First-principles data

With DD-RSH-CAM, we obtain for Cd1 Hf2 Mg1 O10 Ti2 (#8) an onset of strong absorption (10 per μm) of 6.539 eV, a reflectance at 589 nm of 9.526 %, a refractive index at 589 nm of 1.893, an extinction coefficient at 589 nm of 0.000, a refractive index at 193 nm of 2.533 and an extinction coefficient at 193 nm of 0.051. With QSGW, we obtain for As1 B2 P1 (#115) an onset of strong absorption (10 per μm) of 4.220 eV, a reflectance at 589 nm of 25.39 %, a refractive index at 589 nm of 3.032, an extinction coefficient at 589 nm of 0.003, a refractive index at 193 nm of 5.078 and an extinction coefficient at 193 nm of 2.313. With OFR2, we obtain for Mg3 S1 Se2 Sn1 Te1 (#8) an onset of strong absorption (10 per μm) of 1.972 eV, a reflectance at 589 nm of 40.63 %, a refractive index at 589 nm of 4.292, an extinction coefficient at 589 nm of 0.956, a refractive index at 193 nm of 1.900 and an extinction coefficient at 193 nm of 2.076. With PBE0, we obtain for S1 Sb2 Se2 (#12) an onset of strong absorption (10 per μm) of 1.815 eV, a reflectance at 589 nm of 48.43 %, a refractive index at 589 nm of 5.389, an extinction coefficient at 589 nm of 0.990, a refractive index at 193 nm of 0.699 and an extinction coefficient at 193 nm of 2.177.